Calculated properties

gaseous GeH3(NH2) (name: aminogermane) was studied in binary-encounter-Bethe (BEB) theory on G0W0 levels//ωB97X-D3(BJ) (remark: this method missed its lab check), where its peak value of the total electron ionisation cross-section Q_ion equals 7.54 Å². Within binary-encounter-Bethe (BEB) theory on Hartree-Fock orbitals with an ωB97M-V threshold, gaseous W(CO)5(NMe3) (name: pentacarbonyl(trimethylamine)tungsten) (remark: not checked against measurements; its ionization threshold is unsure) is found to have a peak value of the total electron ionisation cross-section Q_ion of 28.5 Å² and an electron energy at which the ionization cross section peaks of 84 eV. gaseous InMe2(hfac) (name: (hexafluoroacetylacetonato)dimethylindium) was studied in binary-encounter-Bethe (BEB) theory on Hartree-Fock orbitals with an ωB97M-V threshold (remark: this method missed its lab check), where its peak value of the total electron ionisation cross-section Q_ion equals 24.0 Å². gaseous MoCl3(NH2) (name: amidotrichloromolybdenum) was studied in binary-encounter-Bethe (BEB) theory on G0W0 levels//ωB97X-D3(BJ) (remark: not checked against measurements), where its peak value of the total electron ionisation cross-section Q_ion equals 18.3 Å² and its electron energy at which the ionization cross section peaks equals 70 eV. gaseous SiHCl3 (name: trichlorosilane (TCS)) was studied in binary-encounter-Bethe (BEB) theory on G0W0 levels//ωB97X-D3(BJ) (remark: this method missed its lab check), where its peak value of the total electron ionisation cross-section Q_ion equals 13.0 Å². Within binary-encounter-Bethe (BEB) theory on G0W0 levels//ωB97X-D3(BJ), gaseous SbH2(NHMe) (name: dihydrido(methylamido)antimony) (remark: this method missed its lab check) is found to have a peak value of the total electron ionisation cross-section Q_ion of 11.4 Å². Within binary-encounter-Bethe (BEB) theory on G0W0 levels//ωB97X-D3(BJ), gaseous IrH(CO)2 (name: dicarbonylhydridoiridium) (remark: not checked against measurements) is found to have a peak value of the total electron ionisation cross-section Q_ion of 13.8 Å² and an electron energy at which the ionization cross section peaks of 78 eV. Within binary-encounter-Bethe (BEB) theory on Hartree-Fock orbitals with an ωB97M-V threshold, gaseous SiBrI3 (name: bromotriiodosilane) (remark: this method missed its lab check) is found to have a peak value of the total electron ionisation cross-section Q_ion of 21.5 Å².